Simulation summary

HSE06 predicts that CsCuS4(010) (space group P212121) (top layer S, then CuS, from the bulk band edges) has a CBM depth below vacuum of 2.71 eV.
r²SCAN predicts that B6Ba2O13Zn2(001) (space group P-1) (top layer O, then Zn, from the bulk band edges) has a CBM depth below vacuum of 2.16 eV.
r2SCAN+U gives MgO6VY2(001) (space group P21/c) (top layer 2 O, then MgV, from the bulk band edges) a CBM depth below vacuum of 3.64 eV.
r2SCAN+U gives the (310) surface of TiTaO4 (space group I41md) (ending in 2 O over TiTa, from the bulk band edges) a CBM depth below vacuum of 4.10 eV.